Al3Co2 [P-3m1, #164] was studied in DFT (r2SCAN), where its E_f equals -0.35 eV atom⁻¹.